## Pb2SeO4F2 (110) surface [C2/c, No. 15], 8.7 Å thick
DFT (LDA) results
γ_surf: 0.4 J/m2

## YScRuAg (110) surface [P4mm, No. 99], 4.7 Å thick
DFT-PBEsol results
γ_surf: 1.3 J/m2

## Mg2Cd2ZnS5 (100) surface [Imm2, No. 44], 4.0 Å thick
DFT-HSE06 results
γ_surf: 0.4 J/m2

## Ag3AsSe4 (100) surface [Pmn21, No. 31], 8.0 Å thick
DFT-HSE06 results
γ_surf: 0.2 J/m2

## Pd8Cu2In [C2/m], (100) surface, 6.6 Å film
SOGGA results
remark: doubtful: it includes the strain energy of another functional's geometry
γ_surf: 2.0 J/m2

## Zr2Co2Sn [Cmmm], (100) surface, 7.8 Å film
PET-OMat-S (machine-learned potential) results
γ_surf: 1.6 J/m2

## MgCuAs [P63mc], (10-10) surface, 14.2 Å film
vdW-DF results
remark: doubtful: it includes the strain energy of another functional's geometry
γ_surf: 0.9 J/m2

## HfPo [P63/mmc], (10-10) surface, 12.8 Å film
HSEsol results
remark: doubtful: it includes the strain energy of another functional's geometry
γ_surf: 0.3 J/m2